DFT results

Calculations on oxygen vacancy (V_O) close to the interface between amorphous Al2O3 and amorphous InGaZn4O7 (layer: amorphous Al2O3, distance from interface 2: 5.1 Å, bonded atoms: 3 Al) with HISS (remark: one site in one model; one charge is only metastable; the same calculation in HSE06 missed its lab check) yield a (+1/0) charge transition level above the VBM of amorphous InGaZn4O7 of 4.13 eV.